Calculated properties

CCHCCO* dissociation into CCHC* and CO* on Ru(10-15) by r²SCAN+rVV10//rev-vdW-DF2 (remark: not checked against measurements) → reaction energy E$_{rxn}$, non-interacting separate adsorbates -0.84 eV
H-terminated Si(100)-(2×1), one H per surface dimer atom, reaction [C4H9O3P]H* + HfCl4 → [C4H9O3P]HfCl3* + HCl at a full inhibitor layer of butylphosphonic acid (bound by BuPO3H2 + H* → PC4H10O3* + H2; 5.1 per nm²), less one molecule per cell,, simulation cell cross-section 1.18 nm² by HSE06-D3(BJ)//r²SCAN+rVV10 (remark: not checked against measurements) → overall reaction energy, separated reactants to separated products 0.34 eV
(001)-oriented tetragonal SrTiO$_3$ with a clean TiO$_2$-terminated surface, etch step *OH + *OH → *O + H2O(g) (H2O forming from OH and a neighbouring OH; once the site has reacted with 2 HBr), 1.21 nm^2 surface supercell by rev-vdW-DF2//r²SCAN+rVV10 (remark: not checked against measurements; the initial surface may have a lower form) → energy of reaction with the products at infinite separation 1.76 eV, energy change of the surface reaction up to the adsorbed products, without desorption 0.68 eV
CHNH* fragmentation step giving CH* + NH* on a RhAl(110) slab with an Al/Rh mixed termination by rev-vdW-DF2 (remark: not checked against measurements) → reaction energy E$_{rxn}$, non-interacting separate adsorbates 0.26 eV
dissociation of adsorbed AlF into adsorbed Al and F on Mo(110) by optB88-vdW//rev-vdW-DF2 (remark: this method puts whole depositions too far uphill) → reaction energy E$_{rxn}$, non-interacting separate adsorbates 0.66 eV
reaction Pt(MeCp)(CH3)3* + H* → Pt(MeCp)(CH3)2* + CH4* on Si-terminated PtSi(011) (axes b < a < c) by rev-vdW-DF2 (remark: this method puts whole depositions too far uphill) → reaction energy E$_{rxn}$, non-interacting separate adsorbates -1.80 eV
otherwise H-covered Si(001)-2×1 with unrebonded SB steps, reaction Cl* + H* → HCl(g) (recombinative desorption) at two neighbouring atoms of a step's edge (Ge-Cl and Ge-H), 4.73 nm² cell by r²SCAN+rVV10 (remark: not checked against measurements; a state with two lone dangling bonds may have a lower, spin-polarized form; its electronic state is in doubt) → overall reaction energy, products separated 2.40 eV, E$_{des}$ (product) 0.24 eV
reaction Ta((CH3)3CN)* → Ta* + (CH3)3CN* on N-terminated ε-TaN(10-11) by r²SCAN+rVV10//rev-vdW-DF2 (remark: this method puts whole depositions too far uphill) → reaction energy E$_{rxn}$, non-interacting separate adsorbates 0.33 eV
SiBCN (amorphous, 8 at% H, model formula Si$_{28}$B$_{24}$N$_{54}$C$_8$H$_{10}$), reaction B-C + H2 → B-H + H-C of one molecule with one B-C bond, for one typical 1.55 Å bond joining the target B (neighbors: 2 N, 1 C) to the leaving C (neighbors: 2 B, 2 Si, angles to this bond 99°, 111° and 118°) by r²SCAN+rVV10 (remark: this method missed its lab check on reaction energies; the glass is a bond-switching model; this glass's gap and easiest reactions may be those of defects) → energy of the product minus that of the free molecule plus the empty glass 1.11 eV
the reaction Ir(C2H4)(Cp)* → Ir(C2H4)* + (Cp)* on Ir(211) by optB88-vdW//rev-vdW-DF2 (remark: this method puts whole depositions too far uphill) → reaction energy E$_{rxn}$, non-interacting separate adsorbates -0.98 eV
Rh(PF$_3$)$_2$* dissociation into Rh(PF$_3$)* and PF$_3$* on Rh(111) by RPBE//rev-vdW-DF2 (remark: this method puts whole depositions too far uphill) → reaction energy E$_{rxn}$, non-interacting separate adsorbates -0.02 eV
the reaction MoCl* → Mo* + Cl* on Si-terminated tetragonal MoSi2(112) precovered with 7.3 Si per nm², 1.24 nm² cell by r²SCAN+rVV10//rev-vdW-DF2 (remark: this method puts whole depositions too far uphill; the surface itself rearranges; the layer rearranges into a higher form than its reference, and a lower one may exist; the layer rearranges into a lower form than its reference; the search may have missed a lower arrangement of the layer; the products may have a lower form, or attract) → reaction energy E$_{rxn}$, non-interacting separate adsorbates -0.07 eV
CH$_3$NC* + O* → CH$_2$NC* + OH* on W(110) by rev-vdW-DF2 (remark: not checked against measurements) → reaction energy E$_{rxn}$, non-interacting separate adsorbates 1.29 eV
splitting of chemisorbed RuCl(CO) into adsorbed Ru(CO) and a chlorine adatom on Al-terminated RuAl(100) by r²SCAN+rVV10//rev-vdW-DF2 (remark: this method puts whole depositions too far uphill) → reaction energy E$_{rxn}$, non-interacting separate adsorbates 0.09 eV
bare a-HfO$_2$, reaction MoOCl4 → MoOCl3* + Cl*, simulation cell cross-section 1.19 nm² by ωB97M-V//r²SCAN+rVV10 (remark: not checked against measurements; one patch of a glass that a learned potential made; other bonds change too) → final-state energy with products adsorbed, relative to reactants at infinite separation -3.77 eV
*Ir(C$_2$H$_5$)(CO)$_3$ + *H → *Ir(CO)$_3$ + *C$_2$H$_6$ on the mixed Al/Ir-terminated IrAl(110) surface by RPBE//rev-vdW-DF2 (remark: this method puts whole depositions too far uphill) → reaction energy E$_{rxn}$, non-interacting separate adsorbates -0.43 eV